DFT results

According to hybrid DFT (HSE06), copper tin antimonide (CuSnSb) (P3m1) (remark: doubtful: it relaxed to a cell whose proportions differ from the given one's by over 8%; without LO-TO splitting) has a highest Γ-point phonon frequency of 186 cm^-1.

At the SevenNet-l3i5 (machine-learned potential) level, ZrVBi intermetallic (I4/mmm) (same cell size and shape as ZrVSb) (remark: without LO-TO splitting) shows a highest Γ-point phonon frequency of 279 cm^-1.

According to DFT (r2SCAN), sodium yttrium oxide (NaYO2) (P6_3/mmc) (uniaxial [11-20] strain of -1%) (remark: without LO-TO splitting) has a highest Γ-point phonon frequency of 538 cm^-1.

At the PET-MAD-S 1.6 (machine-learned potential) level, BeCd2ZnSe4 (R3m) (remark: without LO-TO splitting) shows a highest Γ-point phonon frequency of 533 cm^-1.

At the DFT (r2SCAN) level, BeCd4Se3Te2 (Imm2) (2 GPa) (remark: without LO-TO splitting) shows a highest Γ-point phonon frequency of 450 cm^-1.

At the DFT (r2SCAN) level, ordered Cd0.5Zn0.5O (P-4m2) (remark: without LO-TO splitting) shows a highest Γ-point phonon frequency of 510 cm^-1.

At the MACE-MPA-0 (machine-learned potential) level, Ba4SbCl5 (Immm) (remark: without LO-TO splitting) shows a highest Γ-point phonon frequency of 171 cm^-1.

According to DFT (r2SCAN), CaSbO2Cl (P21/m) (remark: without LO-TO splitting) has a highest Γ-point phonon frequency of 650 cm^-1.

According to DFT (PBEsol), barium silver bismuth telluride (BaAgBiTe3) (P2_1/m) (remark: without LO-TO splitting) has a highest Γ-point phonon frequency of 127 cm^-1.

At the DFT (PBEsol) level, Ni2Ga2Sn intermetallic (P-3m1) (biaxially strained by -4.5% in the (0001) plane) (remark: without LO-TO splitting) shows a highest Γ-point phonon frequency of 261 cm^-1.

According to DFT (PBEsol), PtCuAl intermetallic (Imm2) (remark: without LO-TO splitting) has a highest Γ-point phonon frequency of 287 cm^-1.

According to SevenNet-l3i5 (machine-learned potential), Nb6Cr intermetallic (C2/m) (uniaxial ε_[100] = +1%, ε_⊥ = 0) (remark: without LO-TO splitting) has a highest Γ-point phonon frequency of 225 cm^-1.

According to MACE-MPA-0 (machine-learned potential), CsKCaBrI3 (Imm2) (remark: without LO-TO splitting) has a highest Γ-point phonon frequency of 185 cm^-1.

At the PET-OMAD-S+D3(BJ) (machine-learned potential) level, BSeCl (Amm2) (uniaxial [010] strain of +1%) (remark: doubtful: it relaxed to a cell whose proportions differ from the given one's by over 8%; without LO-TO splitting) shows a highest Γ-point phonon frequency of 990 cm^-1.

According to PET-OMat-S (machine-learned potential), Cd3Mg3S2Se4 (P3m1) (remark: without LO-TO splitting) has a highest Γ-point phonon frequency of 312 cm^-1.

According to rVV10, ZrHf2S2Se4 (P-3m1) (remark: without LO-TO splitting) has a highest Γ-point phonon frequency of 294 cm^-1.

At the B3LYP level, ZnB2GeO6 (R-3) (remark: without LO-TO splitting) shows a highest Γ-point phonon frequency of 1241 cm^-1.

At the PET-MAD-S 1.6 (machine-learned potential) level, AlBAsSb (Pmm2) (remark: without LO-TO splitting) shows a highest Γ-point phonon frequency of 564 cm^-1.

According to DFT (PBEsol), zinc cadmium indium sulfide (Zn3Cd2In2S8) (F222) (remark: without LO-TO splitting) has a highest Γ-point phonon frequency of 327 cm^-1.

According to MACE-MPA-0 (machine-learned potential), barium nickel tin germanide (BaNiSn2Ge) (I4mm) (remark: without LO-TO splitting) has a highest Γ-point phonon frequency of 209 cm^-1.

According to MACE-MPA-0 (machine-learned potential), potassium lithium platinum oxide (K2Li2PtO4) (C2/m) (uniaxial [001] strain of -0.5%) (remark: without LO-TO splitting) has a highest Γ-point phonon frequency of 648 cm^-1.

At the DFT (r2SCAN) level, titanium nitride (Ti2N) (Pnnm) (same cell size and shape as Hf2N) (remark: without LO-TO splitting) shows a highest Γ-point phonon frequency of 418 cm^-1.

According to DFT (r2SCAN), ZrPt4Sn intermetallic (F-43m) (same cell size and shape as ZrNi4Sn) (remark: without LO-TO splitting) has a highest Γ-point phonon frequency of 443 cm^-1.

According to CHGNet 0.3.0 (machine-learned potential), baddeleyite-type TiO2 (remark: without LO-TO splitting) has a highest Γ-point phonon frequency of 725 cm^-1. Experiment gives TiO2 (rutile, P42/mnm) a highest zone-centre phonon of 826 cm⁻¹ (single crystal, B2g mode).